DFT results

[SevenNet-0 (machine-learned potential)] In2Ga3P4As (space group Cm), neutral In-on-Ga antisite (site 1 of 3), 30-atom cell, from the pure elements: defect formation enthalpy ΔH_f = 0.4 eV
[r2SCAN meta-GGA] Y2NiGe6 (space group Pm), La substituting for Y (10-fold site), 1 in 8: substitution energy = 0.1 eV
[r2SCAN+rVV10] GeBi4Te7 (space group P-3m1, trigonal), substitutional Cl impurity at the Te site (Cl_Te) (site 2 of 4), 1 out of 21: length of lattice vector a = 4.394 Å, cell length c = 23.87 Å, average bond length at the dopant site (3 nearest neighbors) = 3.000 Å, volumetric strain based on volume per atom = -0.106 %
[HSE06 hybrid DFT] Rb2NaTlF6 (space group Fm-3m): calculated largest E_g near the Fermi energy = 5.686 eV, calculated electronic gap between occupied and empty levels = 5.686 eV
[HSE06 hybrid DFT] Sr2InSn (space group P21/m), (100) surface, 12.5 Å film: work function = 3.0 eV
[r2SCAN+SOC] B2 GdAl(110) (space group Pm-3m, cubic), 7.6 Å thick film: magnetic moment per atom = 3.9 μB/atom
[MACE-MPA-0 (machine-learned potential)] Ti2ZnAl3 (space group P63/mmc, hexagonal), neutral Al on the Zn site (Al_Zn), 36-atom supercell, referenced to the pure elements: defect formation enthalpy ΔH_f = -0.1 eV
[r2SCAN+rVV10] CaH2PbO2Br2 (space group Cm, monoclinic), substitutional Te impurity at the Br site (Te_Br) (site 2 of 2), 1 out of 8: total magnetization of the cell = 1 μ_B, maximum spin magnetic moment on a single atom = 0.501 μ_B
[SCAN+rVV10] SrFe2PAs (space group I4mm): electronic density of states near the Fermi level (within about 0.4 eV) = 0.589 states/eV per atom
[PBEsol+SOC] KTlCl2 (space group R3m, rhombohedral): calculated largest E_g near the Fermi energy = 3.606 eV, calculated electronic gap between occupied and empty levels = 3.606 eV
[DFT (PBEsol)] TaMn2Al (space group Fm-3m, cubic): magnetic moment per atom = 0.5 μB/atom
[r2SCAN meta-GGA] lutetium(III) fluoride (LuF3) (space group Pm-3m, cubic), substitutional Hf impurity at the Lu site (Hf_Lu), 1 out of 8: length of lattice vector a = 4.253 Å, average bond length at the dopant site (6 nearest neighbors) = 2.080 Å, volumetric strain based on volume per atom = -0.837 %